Computed values

transition-state theory on r2SCAN+rVV10 run on amorphous Si3N4 with 4.3×10¹⁴ cm⁻² NH2 and 4.3×10¹⁴ cm⁻² NH, reaction PH2(tBu) → C4H10P* + H* (by P-H scission, with the H going to the surface's N, opening one of the surface's Si-N bonds; PH2(tBu) = (tert-butyl)phosphine), A = 1.16 nm², P = 10 Pa (remark: this method missed its lab check on sticking probabilities; its edge-sharing tetrahedra may be unusually reactive; one patch of a glass that a learned potential made; the product can fall back, so it assumes a further step that takes 1 s; the slab has a lower form) finished: log10 of net reaction events per site per second at 150 °C, disregarding competing reactions = -18.9, log10 of net reaction events per site per second at 250 °C, disregarding competing reactions = -17.9, log10 of net reaction events per site per second at 350 °C, disregarding competing reactions = -17.2, log10 of net reaction events per site per second at 450 °C, disregarding competing reactions = -16.7
transition-state theory on optB88-vdW//r2SCAN+rVV10 run on Si(100)-(2×1), with one H on each dimer atom, reaction Si-H* + Si3H8 → Si-SiH2(SiH3)* + SiH4, 1.18 nm² cell, gas at 10 Pa (remark: r2SCAN+rVV10 missed its lab check on sticking probabilities; with estimated vibrations) finished: log10 of net reaction events per site per second at 150 °C, disregarding competing reactions = -21.7, log10 of net reaction events per site per second at 250 °C, disregarding competing reactions = -17.7, log10 of net reaction events per site per second at 350 °C, disregarding competing reactions = -15.0, log10 of net reaction events per site per second at 450 °C, disregarding competing reactions = -13.0
transition-state theory on r2SCAN+rVV10 run on SiOCH, modeled as methylated amorphous SiO2 with 2.8 Si-CH3 and 1.4 OH per nm², reaction butanal → C4H8O(CH3)* (in which the surface's Si-C bond parts, with what it took from the surface in brackets), A = 1.45 nm², P = 10 Pa (remark: this method missed its lab check on sticking probabilities; one patch of a glass that a learned potential made; the slab may have a lower form; with estimated vibrations) finished: log10 of net reaction events per site per second at 150 °C, disregarding competing reactions = -23.7, log10 of net reaction events per site per second at 250 °C, disregarding competing reactions = -19.4, log10 of net reaction events per site per second at 350 °C, disregarding competing reactions = -16.4, log10 of net reaction events per site per second at 450 °C, disregarding competing reactions = -14.2
transition-state theory on rev-vdW-DF2//r2SCAN+rVV10 run on clean molybdenum (110) surface, reaction [CH3O3S]* + MoO2Cl2 → Cl* + [CH3O3S]MoO2Cl* at a full inhibitor layer of methanesulfonic acid (bound by MeSO3H → CH3SO3* + ½ H2; 5.9 per nm²), A = 1.54 nm², P = 10 Pa (remark: not checked against measurements; a product has no bond to the surface, and might desorb; the product can fall back, so it assumes a further step that takes 1 s; the top may be a constrained point on the way into the layer; with estimated vibrations) finished: log10 of net reaction events per site per second at 250 °C, disregarding competing reactions = -13.6, log10 of net reaction events per site per second at 400 °C, disregarding competing reactions = -12.2, log10 of net reaction events per site per second at 550 °C, disregarding competing reactions = -12.5
transition-state theory on HSE06-D3(BJ)//r2SCAN+rVV10 run on amorphous HfO2 with 6.7 OH per 100 Å² of surface, reaction O-H* + Hf(NMe2)4 → O-Hf(NMe2)3* + HNMe2 (Hf(NMe2)4 = tetrakis(dimethylamido)hafnium) at a full inhibitor layer of acetylacetone (enol) (bound by Hacac + OH* → C5H7O2* + H2O; 3.3 per nm²), A = 1.19 nm², P = 10 Pa (remark: not checked against measurements; a surface atom is drawn up, over an unknown barrier; from a constrained structure, not a true saddle; one patch of a glass that a learned potential made; the top may be a constrained point on the way into the layer; the true top may be higher; with estimated vibrations) finished: log10 of net reaction events per site per second at 150 °C, disregarding competing reactions = -24.7, log10 of net reaction events per site per second at 250 °C, disregarding competing reactions = -21.0, log10 of net reaction events per site per second at 350 °C, disregarding competing reactions = -18.5
transition-state theory on optB88-vdW//r2SCAN+rVV10 run on bare Ru(0001), reaction Ru(EtCp)2 → C14H17Ru* + H* (by C-H scission; Ru(EtCp)2 = bis(ethylcyclopentadienyl)ruthenium) at a full inhibitor layer of butanal (bound by butanal → C4H7O* + ½ H2; 3.8 per nm²), 1.57 nm² cell, gas at 10 Pa (remark: not checked against measurements; assumes that the H is carried off; the inhibitors move aside, over an unknown barrier; with estimated vibrations) finished: log10 of net reaction events per site per second at 150 °C, disregarding competing reactions = -6.8, log10 of net reaction events per site per second at 250 °C, disregarding competing reactions = -5.8, log10 of net reaction events per site per second at 350 °C, disregarding competing reactions = -5.1
transition-state theory on optB88-vdW//r2SCAN+rVV10 run on p(2×2) asymmetric-dimer structure of clean Si0.5Ge0.5(100), reaction Si2H6 → SiH3* + SiH3*, A = 1.22 nm², P = 10 Pa (remark: r2SCAN+rVV10 missed its lab check on sticking probabilities; a lower path may exist; one random arrangement of the alloy; with estimated vibrations) finished: log10 of net reaction events per site per second at 150 °C, disregarding competing reactions = -3.2, log10 of net reaction events per site per second at 250 °C, disregarding competing reactions = -2.6, log10 of net reaction events per site per second at 350 °C, disregarding competing reactions = -2.3, log10 of net reaction events per site per second at 450 °C, disregarding competing reactions = -2.0
transition-state theory on optB88-vdW//r2SCAN+rVV10 run on amorphous Al2O3 with 7.2 OH per 100 Å² of surface, reaction Mo(CO)6 → Mo(CO)5* + CO at a full inhibitor layer of 2,2,6,6-tetramethyl-3,5-heptanedione (enol) (bound by Hthd + OH* → C11H19O2* + H2O; 1.8 per nm²), A = 1.11 nm², P = 10 Pa (remark: not checked against measurements; a structure isn't fully relaxed; from a constrained structure, not a true saddle; one patch of a glass that a learned potential made; the final products' energy is unknown; the slab has a lower form; with estimated vibrations) finished: log10 of net reaction events per site per second at 150 °C, disregarding competing reactions = -52.1, log10 of net reaction events per site per second at 250 °C, disregarding competing reactions = -42.2, log10 of net reaction events per site per second at 350 °C, disregarding competing reactions = -35.5